First-principles data

1. cubic SnPb<sub>3</sub>Te<sub>4</sub> in Pm-3m, cubic: rVV10+SOC E<sub>form</sub> -0.31 eV per atom
2. hexagonal Ti<sub>3</sub>Cu<sub>4</sub>Si<sub>2</sub> in P-62m, hexagonal: r2SCAN E<sub>form</sub> -0.45 eV per atom
3. cubic HfAgZn<sub>2</sub> in Fm-3m, cubic: PBEsol+SOC E<sub>form</sub> -0.10 eV per atom
4. monoclinic KZrSbO<sub>5</sub> in C2/c, monoclinic: LDA (remark: doubtful: it includes the strain energy of another functional's geometry) E<sub>form</sub> -2.49 eV per atom